DFT results

formula; symmetry; system; theory; remark; result
hexagonal AlC₃Ta₄; P6₃/mmc, No. 194; dilute V dopant; r2SCAN; "it replaces Ta; with a chemical potential of -1.0 eV for the replaced atom"; E_sol relative to the pure solute element -0.95 eV
orthorhombic SeTeU (101); Pnma, No. 62; top layer Te, then U; r2SCAN+rVV10; -; magnetic moment within the atomic spheres of the uppermost U atoms 2.09 μ_B
rock salt CaO; Fm3̄m, No. 225; V(Ca); r2SCAN with HSE06 band edges; -; "double acceptor level (-/2-) above Ev 1.44 eV; double acceptor level (-/2-) below Ec 3.88 eV"
thortveitite (Sc2Si2O7); C2/m; Sc and Si on each other's sites, charge: 0; r2SCAN; -; swap energy ΔE_swap for two nearby atoms 3.26 eV
Al₂C₃Ti₅ MAX phase; -; dilute Co dopant; r2SCAN; it replaces Al; "dissolution energy at saturation 1.79 eV; solute-induced volume change -3.0 Å³ per solute atom; impurity moment μ_imp 1.9 μ_B"
monoclinic LaO₉Ta₃ (100); C2/m, No. 12; top layer half a plane of O, then 2 O and Ta; r2SCAN; -; surface energy per unit area 1.39 J m-2
cubic In₃S₃Se (100); I4̄3m, No. 217; top layer In₃SeS₂, then S; r2SCAN; -; surface energy per unit area 0.23 J m-2
Sr3ScP3; P21/c; interstitial H; HSE06; -; "transition level (+/-) above Ev 1.39 eV; transition level (+/-) below Ec 0.96 eV"
monoclinic Nb₂O₁₁SrV₂; Cm, No. 8; Vac(O), crystallographic site 4b, atomic coordinates (0.47, 0.26, 0.74); r2SCAN with HSE06 band edges; "further charges may be stable; By its imaginary polar vibration the perfect crystal would distort at 0 K, and these numbers are for the undistorted form"; emission linewidth at room temperature for hole capture by the +1 charge state 0.76 eV
trigonal CrO₉Sr₃Ti₂ (101̄0); P3̄m1, No. 164; top layer half a plane of O, then SrTiO; r2SCAN; -; work function φ 5.67 eV
monoclinic GaGeNSr₂; P2₁/m, No. 11; Hᵢ; r2SCAN with HSE06 band edges; -; "transition level (+/-) above Ev 0.34 eV; transition level (+/-) below Ec 0.16 eV"
orthorhombic SnSr₂ (101); Pnma, No. 62; top layer Sn, then Sr, from the bulk band edges; r2SCAN; -; CBM depth below vacuum 2.51 eV
PbSe₁₋ₓSₓ (x = 0.378); Fm3̄m, No. 225; random-alloy phase; r2SCAN+rVV10; -; "mean Pb–Se NN distance 3.06 Å; mean Pb–S NN distance 3.00 Å"
orthorhombic BaBrHO; Pnma, No. 62; Brᵢ; r2SCAN with HSE06 band edges; -; "number of unpaired electrons in the +1 charge state 0.00; number of unpaired electrons in the 0 charge state 1; number of unpaired electrons in the -1 charge state 0.00"
tetragonal BeSe₄Zn₃; I4̄2m, No. 121; Dy(Zn), under growth conditions most conducive to the defect, on the 2a site at (0, 0, 0); r2SCAN with HSE06 band edges; further charges may be stable; E_form (EF at midgap) 1.40 eV
monoclinic AlCuSTe; Cc, No. 9; Mg(Cu); r2SCAN with HSE06 band edges; further charges may be stable; "transition level (+/-) above Ev 2.11 eV; transition level (+/-) below Ec 0.38 eV"
brannerite-type O₆V₂Zn; -; Si(V); HSE06; further charges may be stable; "double donor level (2+/+) above Ev 1.30 eV; double donor level (2+/+) below Ec 2.68 eV; donor level (+/0) above Ev 1.37 eV; donor level (+/0) below Ec 2.62 eV; acceptor level (0/-) above Ev 1.41 eV; acceptor level (0/-) below Ec 2.57 eV"
Sr2Ca(BO3)2; C2/m; (11-2) surface, ending in O over SrO, from the bulk band edges; HSE06; -; valence band maximum below the vacuum level 5.70 eV
tetragonal CoIn₅La (001); P4/mmm, No. 123; top layer 2 In, then Co; r2SCAN; -; work function φ 4.17 eV
MgₓZn₁₋ₓO (x = 0.938); Fm3̄m, No. 225; random-alloy phase; HSE06; -; theoretical Eg^SOC 6.06 eV
KNaSmTaO5; P4/nmm; F on O's site, site 8j at 0.02 0.02 0.67; r2SCAN with HSE06 band edges; further charges may be stable; emission linewidth at room temperature for hole capture by the 0 charge state 0.78 eV
CaₓY₁₋ₓMo₆S₈ (x = 0.25); R3̄, No. 148; random-alloy phase; r2SCAN; -; "alloy mixing energy E_mix 0.1 meV atom⁻¹; interaction parameter Ω 0.011 eV per shared site; mass density 5.49 g cm⁻³; relative volume of mixing ΔV_mix/V_Vegard 0.0 %"
rhombohedral F₆LiSb; R3̄, No. 148; Fᵢ; r2SCAN with HSE06 band edges; -; "zero-phonon line energy E_ZPL for capture of an electron by the defect with charge 0 4.19 eV; Franck–Condon relaxation energy on electron trapping by the 0 charge state 2.46 eV; mean phonon energy of the q → q − 1 electron-capture transition with q = 0 58 meV; classical electron capture barrier for charge state 0 0.31 eV; luminescence band maximum for radiative capture of an electron by the defect with charge 0 1.73 eV; luminescence band width at room temperature for capture of an electron by the defect with charge 0 0.99 eV"
4H-SiC; P63mc; O on C's site next to Ti on Si's site; HSE06; shallow levels aren't counted; "most positive stable net charge 2 e; lower limit of the stable charge-state range -1 e"